DFT results

Calculations on the (11-20) surface of B2Ga3NP4 (#160) (slab thickness = 6.9 Å) with DFT-r2SCAN yield a surface energy of 0.8 J/m². With BLYP, we obtain for the (010) surface of NbPd2 (#71) (slab thickness = 7.8 Å) (remark: doubtful: it includes the strain energy of another functional's geometry) a surface energy of 1.7 J/m². With PET-OMat-S (machine-learned potential), we obtain for the (010) surface of Fe2O7P2 (#12) (slab thickness = 4.0 Å) a surface energy of 0.9 J/m². Calculations on the (0001) surface of AlAu (#193) (slab thickness = 9.5 Å) with optB88-vdW (remark: doubtful: it includes the strain energy of another functional's geometry) yield a surface energy of 1.0 J/m².